[r²SCAN] amorphous InGaZnO₄, In atom (bonded to 6 O; to 5 O without the defect; 2.60 Å from the defect) at interstitial H (charge +1; as a hydroxyl; nearest metals In at 2.6 Å, In at 2.6 Å, In at 2.8 Å, Ga at 3.3 Å and In at 3.3 Å) (remark: such values missed their lab check, which had only other elements; a learned potential made the glass): quadrupole coupling constant C_Q of ¹¹⁵In = 78 MHz, EFG asymmetry parameter η = 0.68